Computed values

Compound, Symmetry, System, Method, Remark, Result
monoclinic Rb2YInF6, C2/c, -, r2SCAN meta-GGA, -, theoretical band gap 0.8 eV
tetragonal CoRuP, P4/nmm, -, r2SCAN meta-GGA, -, theoretical band gap 0.0 eV
orthorhombic Cu3PS4, Pmn2_1, "gap: HSE06, wavelength: 589, thickness: 500", "r2SCAN with independent particles and HSE06's gap, where absorption reaches 1 per μm", "by direct transitions alone, 0.17 eV above the indirect gap", photon energy at which absorption reaches 1 per μm 2.41 eV
NaMnO2, Cmc21, "double counting: following, kelvin: 600", "PBEsol+DMFT at 600 K, paramagnetic", -, paramagnet's gap by DMFT 2.4 eV; paramagnet's largest lasting local moment along one axis by DMFT 3.9 μB; largest instantaneous local moment along one axis by DMFT 3.98 μB
orthorhombic Cr3ReB2, Pmc2_1, -, r2SCAN meta-GGA, -, theoretical band gap 0.0 eV
tetragonal Li2NpAs2, I4/mmm, -, DFT (PBE), -, theoretical band gap 0.0 eV
orthorhombic BeCO3, Fddd, -, r2SCAN meta-GGA, -, net magnetic moment 0.0 μB/atom
tetragonal LuTaN, P4/nmm, -, r2SCAN meta-GGA, -, density 13.32 g/cm³; energy above competing phases 129 meV/atom; cohesive energy 6.94 eV/atom; states at Fermi level 0.61 per eV per atom
Tl2BiInS4, C2/c, -, r2SCAN+rVV10, -, density 7.07 g/cm³; energy above competing phases 7 meV/atom; cohesive energy 3.38 eV/atom
orthorhombic Ba6MgIrZn, Immm, no spin, r2SCAN meta-GGA, -, theoretical band gap 0.0 eV
orthorhombic Li3AlP2, Ibam, -, G0W0 from r2SCAN, -, "theoretical excess of the least direct gap over the band gap by G0W0, before the exciton 0.00 eV"
triclinic MnTiBr5, P-1, -, r2SCAN+U+rVV10, -, largest atomic moment 4.53 μB; magnetisation 0.00 T; lead of parallel spins over the best other order -2 meV per magnetic atom